DFT results

Calculations on PtPdS₄ (space group P2/m) with DFT-LDA yield an average DOS within approximately ±0.2 eV of the Fermi level of 0.241 states/eV per atom.
Calculations on a (100) slab of CoPdSi₂ (space group P2₁) (4.6 Å film) with DFT (PBE) yield a work function φ of 4.71 eV.